With PBEsol, we obtain for Ti5ZnSb3 (P63/mcm) a mean atomic volume of 17.2 Å3/atom.
Calculations on Ag3CrF6 (P21/c) with r2SCAN yield a formation energy from the elements of -1.97 eV/atom.
Calculations on LaNiIr (Imma) with r2SCAN yield a mean energy for a set of vacant lattice sites of 1.11 eV.
With r2SCAN, we obtain for TlSn2F5 (P3) a formation energy from the elements of -2.30 eV/atom.
Calculations on Ga3Te2S (Cmcm) with HSE06 yield a calculated Eg^dir of 1.76 eV and a calculated energy gap including spin-orbit interaction of 1.32 eV.
Calculations on MgC2 (P42/mnm) with r2SCAN yield a mean atomic volume of 12.7 Å3/atom.
With r²SCAN+rVV10, we obtain for SrCa2GeI2 (F222) a formation energy from the elements of -1.31 eV/atom.
Calculations on the (001) surface plane of Pd3B (Cmcm) with r2SCAN yield a WF of 5.01 eV.
Calculations on Rb4NaVWO4F8 (Pmm2) with HSE06 yield a calculated Eg^dir of 4.88 eV and a calculated energy gap including spin-orbit interaction of 4.80 eV.
Experiment gives ZrSiO4 (I41/amd) a band gap of 6.5 eV (body-centred tetragonal, approximate experimental value). Calculations on ZrSiO4 (I41/amd) with G0W0 with spin-orbit coupling yield a calculated Eg of 7.30 eV.
With r²SCAN+U, we obtain for Mg4TiV3P16O48 (P-1) a bulk modulus K of 66 GPa.
With r2SCAN, we obtain for the (02-21) surface of Ti6NbV7S26 (P-3) an E_surf of 0.41 J m⁻².
Calculations on Ba2CoNbO6 (I4/mmm) with r2SCAN yield a mean atomic volume of 13.3 Å3/atom.
Calculations on Ce3(PO4)4 (P3221) with r2SCAN yield a mean atomic volume of 16.0 Å3/atom.
With r2SCAN, we obtain for Sr16Sn7PoO32 (P2/m) a mean atomic volume of 15.2 Å3/atom.
Calculations on Rb8BaLa6HfO16 (C2/m) with r²SCAN+rVV10 yield a formation energy from the elements of -2.83 eV/atom.
Calculations on BaSrSiO4 (P212121) with r²SCAN+U, at the ground state's structure yield an estimated energy separation from the Ce³⁺ 5d state to the conduction band minimum of 1.66 eV.
Calculations on NiRu2Al3 (Pmma) with r2SCAN yield a mean atomic volume of 12.8 Å3/atom.
With r2SCAN, we obtain for Sc2SiO5 (Pnnm) a magnetic moment of 0.00 μ_B/atom.
With r²SCAN+rVV10, we obtain for ordered BaGe0.5Si0.5 (Amm2) a shear modulus μ of 20 GPa and a Young modulus of 51 GPa.
With r2SCAN, we obtain for Y3Pt5Se (I4/mmm) a shear modulus μ of 56 GPa and a Young modulus of 145 GPa.
With r²SCAN+rVV10, we obtain for CsHf2Zr2N5 (R-3m) a bulk modulus K of 172 GPa.
Calculations on Hf3In2B4 (P-3m1) with a learned potential, on slabs that it relaxed and DFT didn't yield a weighted surface energy ⟨γ⟩ from the Wulff construction (slabs optimised with an ML potential, not with DFT) of 1.27 J m⁻², a percentage area of the dominant form in the equilibrium habit, from slabs optimised with a machine-learned interatomic potential and not DFT of 61 %, a flatness of the equilibrium crystal shape from slabs relaxed with a machine-learning potential rather than DFT of 3.22, an equilibrium crystal shape (ECS) elongation from MLFF-relaxed slabs without DFT relaxation of 1 and a Wulff particle sphericity Ψ (surface slabs relaxed by a machine-learning force field, not DFT) of 0.73.
With r2SCAN, we obtain for Ca12Gd5ZrTiTa5O36 (P-1) (remark: the magnetic order is undecided) a magnetic moment of 0.58 μ_B/atom.
With r²SCAN+rVV10, we obtain for SnGe2S5 (R3m) a formation energy from the elements of -0.39 eV/atom.
Calculations on TaSe (R-3m) with r²SCAN+rVV10 yield a D_calc of 10.27 g/cm^3, an energy above the convex hull of competing phases of 62 meV atom⁻¹, a cohesive energy Ec of 6.21 eV/atom and an electronic DOS g(EF) of 0.34 per eV per atom.
With r²SCAN+rVV10, we obtain for the (001) surface plane of CsLiAl4Sb2Te4 (Imm2) an electron affinity (semilocal DFT) of 0.17 eV and an IE (semilocal DFT) of 1.69 eV.
Calculations on the (221) surface plane of Ca5Y2O8 (C2/m) with r2SCAN yield an E_surf of 0.82 J m⁻².
Calculations on YAl3Te6 (P2/m) with r²SCAN+rVV10 yield a shear modulus μ of 14 GPa and a Young modulus of 37 GPa.
With r2SCAN, we obtain for Cr3Ru2HgGe (P4/nmm) a D_calc of 10.02 g/cm^3, an energy above the convex hull of competing phases of 288 meV atom⁻¹, a cohesive energy Ec of 3.80 eV/atom and an electronic DOS g(EF) of 0.68 per eV per atom.
With HSE06, we obtain for BaLaAlSnO6 (F-43m) a calculated Eg of 5.14 eV.
With r2SCAN, we obtain for TiO(SO4) (Pnma) a magnetic moment of 0.00 μ_B/atom.